Simulation summary

Q: What does r²SCAN give for Hg2(CN2)Cl2 (P21/c)?
A: The number of electrons in occupied 5d states per Hg atom is 9.8, the centre of gravity of the occupied Hg 5d states with respect to the top of the valence band is -5.65 eV, the number of electrons in occupied 2p states per C atom is 1.9, the centre of gravity of the occupied C 2p states with respect to the top of the valence band is -4.69 eV, the number of electrons in occupied 2p states per N atom is 4.0 and the centre of gravity of the occupied N 2p states with respect to the top of the valence band is -3.92 eV.

Task: estimate the HSE result for Ti2WO6 (C2/m).
Answer: calculated direct band gap 0.21 eV

Task: estimate the HSE result for InVF3 (Pm-3m).
Answer: calculated energy band gap 2.28 eV

Q: What does r2SCAN+rVV10 give for Cs2CdZn2S4 (C2/m)?
A: The hole effective mass along b is 0.40 m_0, the hole eff. mass (4° from ab-plane normal) is 7.4 m_0 and the hole effective mass at 4° from the a axis is 39 m_0.

Q: What does r²SCAN give for CaNiUS3 (Cmcm)?
A: The μ_0M_s is 0.19 T.

Q: What does r²SCAN give for Ta2Ni9Zn (P4/mmm) (remark: metallic, and in good metals electrons carry most of the heat)?
A: The K/G is 2.09, the speed of longitudinal sound waves is 5.69 km s⁻¹, the transverse wave speed c_T is 3.08 km s⁻¹, the average sound speed v_avg is 3.44 km s⁻¹, the Debye characteristic temperature is 451 K and the amorphous limit of the lattice thermal conductivity is 1.3 W/(m·K).

Q: What does r²SCAN give for Tl2Mo9S11 (R-3)?
A: The partial DOS of Tl 6s states at E_F per eV and Tl atom is 0.022, the partial DOS of Tl 6p states at E_F per eV and Tl atom is 0.052, the partial DOS of Mo 4d states at E_F per eV and Mo atom is 0.61 and the partial DOS of S 3p states at E_F per eV and S atom is 0.22.

Task: estimate the HSE result for SrBiO3 (C2/m).
Answer: calculated direct band gap 1.92 eV, calculated E_g (with SOC) 0.97 eV and calculated direct gap E_g,dir with spin-orbit coupling included 1.85 eV

Task: estimate the r²SCAN result for the 99Ru Mössbauer spectrum of Sc3Ru3Ge2Si (P-62m).
Answer: δ(Ru) relative to metallic Ru -0.34 mm/s, quadrupole coupling eQV_zz at the Ru site 0.53 mm/s, main component V_zz of the EFG tensor at Ru 6.85 ×10²¹ V/m² and electric field gradient asymmetry η at the ruthenium nucleus 0.28

Task: estimate the r2SCAN+rVV10 result for C6H8N2O2S2 (P21/c).
Answer: DOS effective mass m_d* of the conduction band 14 m_0, effective density of states in the conduction band at room temperature 1.3e+21 cm^-3, energy separation to the next conduction band 0.00 eV, hole effective mass m_h* 2.7 m_0, hole density-of-states effective mass 6.5 m_0 and hole effective density of states (Nv) at room temperature 4.1e+20 cm^-3

Task: estimate the r²SCAN result for Ba2PoO5 (C2/c).
Answer: calculated direct gap E_g,dir with spin-orbit coupling included 1.82 eV

Task: estimate the HSE result for CsMnTc2O8 (C2/m).
Answer: calculated energy gap for one spin direction 2.43 eV

Task: estimate the r²SCAN result for EuAg5In (Pnma).
Answer: reflectance at a wavelength of 450 nm 66 %, reflectance at a wavelength of 550 nm 68 %, reflectance at a wavelength of 633 nm 72 % and reflectance at a wavelength of 650 nm 72 %

Q: What does r2SCAN+rVV10 give for C16H12N2O4S (P-1)?
A: The DOS effective mass m_d* of the conduction band is 2.0 m_0, the effective density of states in the conduction band at room temperature is 7.2e+19 cm^-3, the energy separation to the next conduction band is 0.18 eV, the hole effective mass m_h* is 4.5 m_0, the hole density-of-states effective mass is 3.6 m_0 and the hole effective density of states (Nv) at room temperature is 1.7e+20 cm^-3.

Q: What does r²SCAN give for Zr2PtAl3 (R-3m)?
A: The product of resistivity and electron mean free path along the least favourable axis is 55.3 ×10⁻¹⁶ Ω m².

Task: estimate the r²SCAN result for Sr2Ni4ZnSb3 (P-4m2).
Answer: E_f -0.54 eV atom⁻¹